{"formula": "Mg₂NiAg", "sg": "Fm3̄m", "case": "Cu_Ag center, 1 in 8", "xc": "mBEEF", "near-Fermi-level density of states (DOS, window half-width ≈ 0.4 eV) [states/eV per atom]": 0.409}
{"formula": "Ag₁₀FeCu₅", "sg": "Cm", "case": "close pair", "xc": "PBEsol", "near-Fermi-level density of states (DOS, window half-width ≈ 0.4 eV) [states/eV per atom]": 0.371, "DOS spin polarization near E_F [%]": -22.31, "total spin magnetic moment of the cell [μB]": 5.232, "largest local magnetic moment (spin contribution) [μB]": 2.626}
{"formula": "BaAg₂Al", "sg": "R3̄m", "xc": "MACE-MPA-0 (machine-learned potential)", "formation energy from the elements [eV/atom]": -0.25}
{"formula": "Pt₂PdGe", "sg": "Fmmm", "xc": "optB88-vdW", "near-Fermi-level density of states (DOS, window half-width ≈ 0.4 eV) [states/eV per atom]": 0.366}
{"formula": "silver antimonate (AgSbO₃)", "sg": "C2/m", "case": "Ag_Sb× center, 30-atom cell, from the pure elements", "xc": "LDA", "remark": "doubtful: it includes the strain energy of another functional's geometry", "energy of formation [eV]": 5.15}
{"formula": "YSAG (yttrium scandium aluminum garnet)", "case": "Sc_Al× center, 80-atom cell, from the pure elements", "xc": "PBEsol", "energy of formation [eV]": -0.47}
{"formula": "TiNb₄TaC₆", "sg": "P1", "xc": "optB88-vdW", "near-Fermi-level density of states (DOS, window half-width ≈ 0.4 eV) [states/eV per atom]": 0.343}
{"formula": "TiNbMo₂", "sg": "Fm3̄m", "case": "(110)-oriented surface, 4.5 Å film", "xc": "r²SCAN", "calculated VBM–CBM gap [eV]": 0.00}
{"formula": "Fr₂NaAlCl₆", "sg": "Fm3̄m", "case": "(110)-oriented surface, 10.9 Å film", "xc": "r²SCAN+rVV10", "E_vac − E_VBM [eV]": 6.76}
{"formula": "SnTaNbO₆", "sg": "Cm", "case": "(010)-oriented surface, 3.8 Å film", "xc": "mBEEF", "calculated minimum vertical band gap [eV]": 3.433}
{"formula": "Rh2NiGa3", "sg": "P4/mmm", "case": "neutral Ni vacancy, 24-atom cell, from the pure elements", "xc": "optB88-vdW", "remark": "doubtful: it includes the strain energy of another functional's geometry", "energy of formation [eV]": 0.19}
{"formula": "Sc₅Si₂Sb", "sg": "Fmmm", "case": "Zr_Sc center (4-fold site), 1 in 20", "xc": "PET-OMAD-S (machine-learned potential)", "substitutional energy [eV]": -0.07}